| crystal | space group | functional | electronic DOS in a window of about ±0.2 eV centered on the Fermi energy [states/eV per atom] |
|---|---|---|---|
| Ta5Mn4Ni | P4/mmm | HSE | 0.367 |